First-principles data

| crystal | space group | system | theory | remark | result |
|---|---|---|---|---|---|
| baddeleyite (zirconium dioxide) | - | (Cl_O–Sr_Zr) defect complex, -2 charge state, spin-1/2, at the O site with 3 Zr neighbors at an average distance of 2.09 Å, near-C1 symmetry | PBEsol on HSE06 geometries | - | net spin on all the Cl atoms 0.01 electrons; net spin on all the O atoms 0.30 electrons; net spin on all the Sr atoms 0.00 electrons; net spin on all the Zr atoms 0.69 electrons |
| diamond cubic silicon | Fd-3m | point defect Cl_Si, charge state 0, total spin 1/2, approximate point group C1 | r²SCAN on HSE06 geometries | may be spin-contaminated | net spin on all the Cl atoms 0.06 electrons; net spin on all the Si atoms 0.94 electrons |